Simulation summary

moncheite (PtTe2), -1% biaxial strain in the (10-10) plane by r2SCAN+rVV10 (remark: doubtful) => average vF 5.475 10⁵ m/s
L12 Cu3Pd, +2% biaxial strain in the (001) plane by LDA (remark: doubtful) => average vF 7.182 10⁵ m/s